First-principles data

* shorted MIM capacitor with a wurtzite Al0.67Sc0.33N(0001) dielectric and Mo(110) electrodes, 8 cation planes thick, ordered alloy with zigzag chains of the rarer cation, bcc Mo strained to fit the film, abrupt single-domain model, at the interface that the polarization points toward: r2SCAN+rVV10 (remark: not checked against measurements) area-normalised count of contacts from film scandium to electrode molybdenum 15.7 per nm², closest Sc(film)···Mo(electrode) contact 2.79 angstrom, average Sc(film)–Mo(electrode) contact distance 3.44 angstrom